Q: What does r2SCAN meta-GGA give for CrTa2O6 in P42/mnm, no. 136?
A: The net moment is 0.00 μB per atom.